DFT results

Task: estimate the rev-vdW-DF2//r2SCAN+rVV10 result for the etch reaction AlF3(s) + THF(g) → AlF3(THF)(g) of bulk AlF3 [R-3c] (remark: only r2SCAN+rVV10 has a lab check's verdict).
Answer: overall reaction energy per atom removed 1.23 eV

Q: What does HSE06-D3(BJ)//r2SCAN+rVV10 give for the reaction Hf* + 4 F* + 4 SiH4(g) → Hf vacancy + HfH4(g) + 4 SiH3F(g) at a top Hf atom (originally bonded to 6 F) on HfF4(100) (1.52 nm² cell) (remark: r2SCAN+rVV10 missed its lab check on which materials etch)?
A: The overall reaction energy per atom removed is 8.04 eV.

Q: What does HSE06-D3(BJ)//r2SCAN+rVV10 give for the reaction In* + 3 F* + 3 HBr(g) → In vacancy + InBr3(g) + 3 HF(g) at a top In atom (originally bonded to 6 F) on InF3(01-12) slab (surface unit cell of 1.17 nm²) (remark: r2SCAN+rVV10 missed its lab check on which materials etch)?
A: The overall reaction energy per atom removed is 2.06 eV.

Q: What does RPBE//r2SCAN+rVV10 give for the reaction La* + 3 F* + 2 SiH4(g) → La vacancy + LaH2F(g) + 2 SiH3F(g) at a top La atom (originally bonded to 9 F) on LaF3(0001) (1.33 nm² cell) (remark: r2SCAN+rVV10 missed its lab check on which materials etch)?
A: The overall reaction energy per atom removed is 5.96 eV.